Simulation summary

Crystal & Space group & System & Functional & CBM effective mass [m₀] \\
\hline
K$_2$CuSb & Cmcm & biaxially strained by +2% in the (001) plane & TASK & 0.47 \\